Simulation summary

According to LAK, triclinic Mg₄Sn₂SiGeN₈ (P1, triclinic) (remark: doubtful: it includes the strain energy of another functional's geometry) has a mixing energy relative to Mg₂SnGeN₄ and Mg₂SnSiN₄ in the Pc structure of 2.700 meV atom⁻¹.